Calculated properties

1. rhombohedral ordered CdSe0.2Te0.8 (space group R3m): DFT-PBEsol volume 33.0 Å³/atom
2. orthorhombic RuNiGe2 (space group Pmn21): SevenNet-l3i5 (machine-learned potential) lowest optical phonon at the zone centre (negative if imaginary) 94.37 cm⁻¹
3. trigonal zinc germanium nitride(11-20) slab (space group P3m1), 6.4 Å film: DFT-PBE electron affinity 4.85 eV
4. rhombohedral ordered BeIr2Ga0.5Al0.5 (space group R-3m), Si_Al center, 1 in 4: DFT (r2SCAN) substitution energy -0.06 eV
5. monoclinic CaLa5 (space group C2/m): DFT-PBEsol formation energy 0.03 eV/atom
6. ordered Bi2S1.5Te1.5, P_S center (3-fold site) in a sheet, 1 in 6: DFT (LDA) (remark: doubtful) work function 5.91 eV
7. monoclinic CoPdSi2(100) slab (space group P21), 13.8 Å film: PW91 density of states within about 0.2 eV of the Fermi level 0.476 states/eV per atom
8. Fe2TeO6 (space group P42/mnm), Se substituting for Te, 1 in 4: hybrid DFT (HSE06) (remark: not the ground state) net spin moment of the cell 32 μB, largest spin moment on one atom 4.041 μB
9. orthorhombic ordered Hf0.8Zr0.2N (space group Immm): PET-MAD-S 1.6 (machine-learned potential) volume 11.7 Å³/atom
10. CdZnS2 (space group P-4m2), In substituting for Cd, under -1.5% of biaxial strain in the (001) plane, 1 in 8: DFT-PBE calculated widest gap near the Fermi level 1.177 eV, calculated gap between filled and empty levels 0.000 eV
11. D019 Ni3Sn: DFT-PBEsol (remark: doubtful) density of states within about 0.2 eV of the Fermi level 0.640 states/eV per atom
12. Sr2VO4, slab model of the (001) surface, about 13 Å thick, with Pb for the outermost Sr: DFT-PBEsol magnetic moment 0.11 μB/atom
13. cubic STO (space group Pm-3m), H_i^{0} center, 40-atom cell, from the pure elements: revPBE (remark: doubtful: it includes the strain energy of another functional's geometry) formation energy 3.58 eV
14. hexagonal SnSSe (space group P63mc), two-dimensional structure, 2 layers: HSEsol (remark: doubtful) electron affinity 5.47 eV
15. monoclinic BiSbSeTe2 (space group Cm), V_Te^{0} center (site 2 of 4), 30-atom cell: PBE+D3(BJ) mean outward shift of the defect site's first shell of neighbours -0.163 Å, largest shift of a host atom 0.250 Å
16. triclinic MnReS4 (space group P-1): DFT (LDA) formation energy -0.82 eV/atom
17. tetragonal NbRu2Al(110) slab (space group P4/mmm), 6.6 Å film: DFT-PBE work function 4.64 eV
18. tetragonal silicon (space group I41/amd), O_i^{0} center, under +1% of biaxial strain in the (001) plane, 32-atom cell, from the pure elements: DFT (r2SCAN) (remark: doubtful: it includes the strain energy of another functional's geometry) formation energy -2.84 eV
19. tetragonal Ti2RuCu(110) slab (space group P4/mmm), 4.3 Å film: DFT (r2SCAN) mean distance to the nearest neighbour 2.487 Å, distance between the film's outermost nuclei 2.162 Å, shortest distance between two atoms 2.474 Å
20. nickel orthosilicate spinel, Ga_Si center, 25% Ga: hybrid DFT (HSE06) calculated widest gap near the Fermi level 3.375 eV, calculated gap between filled and empty levels 0.000 eV, net spin moment of the cell 15 μB, largest spin moment on one atom 1.698 μB
21. InScAl2O6 (space group P21/c), (010) surface, 7.7 Å film: PBE0 ionization potential 7.30 eV
22. orthorhombic ordered Ge0.25Si0.75O2 (space group Cmmm), V_Si^{0} center (site 2 of 2), 24-atom cell, from the pure elements: DFT (LDA) (remark: doubtful: it includes the strain energy of another functional's geometry) formation energy 14.87 eV
23. cubic actinium dihydride(111) slab (space group Fm-3m), 16.9 Å film: LDA+SOC calculated band gap 0.00 eV
24. monoclinic BGSe (space group Pc), V_Ga^{0} center (site 1 of 4), 24-atom cell, from the pure elements: DFT (r2SCAN) (remark: doubtful) formation energy 3.31 eV
25. B1 magnesium selenide, Cu_i^{0} center, 54-atom cell, Se-rich: PET-OMat-S (machine-learned potential) formation energy 1.50 eV
26. rhombohedral GeSb2S4 (space group R3m): rVV10 lattice constant a 3.926 Å, lattice constant c 38.20 Å
27. monoclinic ordered In0.25Ga0.75Se (space group Cm): r2SCAN+D3(BJ) formation energy -0.66 eV/atom
28. monoclinic ordered Sn0.5Ge0.25Si0.25O2 (space group P2/m), V_Sn^{0} center, 48-atom cell: DFT-PBEsol mean outward shift of the defect site's first shell of neighbours 0.016 Å, largest shift of a host atom 0.195 Å
29. rutile titanium dioxide, N_O center, 1 in 16: PBE0 calculated gap between filled and empty levels 2.914 eV, largest spin moment on one atom 0.557 μB
30. monoclinic YAl3N4 (space group Cm): MACE-MPA-0 (machine-learned potential) formation energy -1.30 eV/atom
31. orthorhombic LiGaSSe (space group Pmn21), Pb_Ga center, 1 in 8: DFT-PBEsol net spin moment of the cell 1 μB, largest spin moment on one atom 0.175 μB
32. zinc-blende Si0.5Ge0.5(110) slab, 5.9 Å film, hydrogen-capped: DFT (r2SCAN) ionization potential 4.84 eV